{"compound": "O4PbSr2", "space_group": "Pbam", "method": "DFT (r2SCAN)", "density [g/cm³]": 6.75, "energy above competing phases [meV/atom]": -42, "cohesive energy [eV/atom]": 4.79}
{"compound": "I4MnNi", "space_group": "R-3m", "method": "r2SCAN+rVV10", "density [g/cm³]": 5.50, "energy above competing phases [meV/atom]": 9, "cohesive energy [eV/atom]": 2.93}
{"compound": "S2O7I3Cl3", "space_group": "P1", "method": "r2SCAN+D4", "density [g/cm³]": 3.11, "energy above competing phases [meV/atom]": 21}
{"compound": "Ba4Nb2O9", "space_group": "P-3m1", "method": "DFT (r2SCAN)", "density [g/cm³]": 5.74, "cohesive energy [eV/atom]": 6.22}
{"compound": "As2Ba3O12Tc3", "space_group": "P31m", "method": "DFT (r2SCAN)", "density [g/cm³]": 6.02, "energy above competing phases [meV/atom]": 131, "cohesive energy [eV/atom]": 5.27}
{"compound": "GaLiSi", "space_group": "P6_3mc", "method": "DFT (r2SCAN)", "density [g/cm³]": 3.59, "cohesive energy [eV/atom]": 3.27, "states at Fermi level [per eV per atom]": 0.016}
{"compound": "Cr2LiO4", "space_group": "P2/m", "method": "DFT (r2SCAN)", "density [g/cm³]": 4.70, "energy above competing phases [meV/atom]": 130, "cohesive energy [eV/atom]": 5.05, "states at Fermi level [per eV per atom]": 0.40}
{"compound": "I3Nb", "space_group": "Cc", "method": "r2SCAN+rVV10", "density [g/cm³]": 5.69, "energy above competing phases [meV/atom]": 53, "cohesive energy [eV/atom]": 3.36, "states at Fermi level [per eV per atom]": 0.13}